Simulation summary

amidine formation on Ru(101̄1) via Me-amd(ad) + H₂O(ad) → HMe-amd(ad) + OH(ad), HMe-amd: N,N'-dimethylacetamidine, Me-amd: N,N'-dimethylacetamidinate by rev-vdW-DF2 (remark: not checked against measurements) => reaction energy at infinite separation of the adsorbed species -0.33 eV
CH₃CH(CH₃)OH(ads) → CH₃CH(CH₂)OH(ads) + H(ads) on the Mo(110) surface by RPBE//rev-vdW-DF2 (remark: not checked against measurements) => reaction energy at infinite separation of the adsorbed species -0.16 eV